DFT results

crystal & space group & case & functional & aluminum-27 nuclear quadrupole coupling eQV_zz/h [MHz] & net unpaired spin inside the atomic Voronoi polyhedron [electrons] \\
\hline
w-aluminium nitride & - & complex formed by a substitutional Zr impurity at the Al site and a substitutional Hf impurity at the Al site, charge -1, spin 1/2, about Cs symmetry, nucleus: Al with 4 N at 1.83 to 1.90 Å, 3.22 Å from the atom with the most spin, mean of 2 alike & PBEsol on HSE06 geometries & -3.29 & 0.005 \\
alpha-Al2O3 & R-3c & interstitial Ir, charge +2, spin 1/2, about Ci symmetry, nucleus: Al with 6 O at 1.81 to 2.09 Å, 2.87 Å from the atom with the most spin, mean of 2 alike & PBEsol on HSE06 geometries & 2.77 & -0.001 \\